Calculated properties

monoclinic ZrO2 (P21/c), interstitial H next to interstitial H, charge -1, spin 1/2, about C1 symmetry, nucleus: Zr with 7 O at 2.11 to 2.29 Å and 1 H at 2.40 Å, with the most spin by HSE (remark: hardly checked against measurements for such a metal; this charge is never the stable one; much of the isotropic part may be the PAW potential's error; the isotropic part is numerically unsure by about 3 MHz; the orbital term is left out, and may be large; the isotropic part lacks core polarization) => A(⁹¹Zr) principal value (smallest in magnitude) 45.6 MHz, zirconium-91 principal hyperfine coupling (intermediate in magnitude) 69.2 MHz, zirconium-91 principal hyperfine coupling (largest in magnitude) 86.3 MHz
ordered Hf0.5Zr0.5O2 (No. 7), Fe-on-Hf substitution, polar orthorhombic phase, Hf and Zr in alternate (001) planes, charge -1, spin 5/2, about C1 symmetry, nucleus: Zr with 7 O at 2.02 to 2.29 Å, 3.59 Å from the atom with the most spin by HSE (remark: hardly checked against measurements for such a metal; the isotropic part is numerically unsure by about 3 MHz; the isotropic part lacks core polarization) => A(⁹¹Zr) principal value (smallest in magnitude) -0.93 MHz, zirconium-91 principal hyperfine coupling (intermediate in magnitude) -1.26 MHz, zirconium-91 principal hyperfine coupling (largest in magnitude) -1.98 MHz